Calculations on BaZn2Ni in R3m with DFT-PBEsol (remark: without LO-TO splitting) yield a highest zone-center phonon frequency of 222 cm⁻¹.
With DFT-r2SCAN, we obtain for RaZrO3 in Pm-3m (remark: doubtful: two programs disagree under PBEsol) a formation energy of -3.52 eV per atom.
With PET-OMat-S (machine-learned potential), we obtain for NaLi2BiCl6 in R3 a lowest optical phonon at the zone centre (negative if imaginary) of 64.23 cm⁻¹.
With r2SCAN+rVV10, we obtain for ThCr2Si2-type SrCo2Si2 in I4/mmm (+0.5% biaxial strain in the (001) plane) a density of states within about 0.2 eV of the Fermi level of 0.365 states/eV per atom, an energy relative to the unstrained cell of 0.577 meV/atom and a mean in-plane stress, positive in tension of 1.110 GPa.